Calculations on the I_Ni defect 4.3 Å beneath the Al-terminated (100) surface of NiAl with rev-vdW-DF2 yield a height of I relative to the top atomic plane of the clean surface of -3.94 angstrom, a Δr(I) relative to the lattice site of 0.37 angstrom, a closest iodine–nickel contact distance of 2.56 angstrom, a closest iodine–aluminum contact distance of 2.79 angstrom, a net Bader charge of I of -1.00 e and a maximum host-atom displacement of 0.65 angstrom.